First-principles data

Calculations on Ga3AsS3 in Cm with r2SCAN+rVV10 yield a V/N of 22.0 Å³ per atom.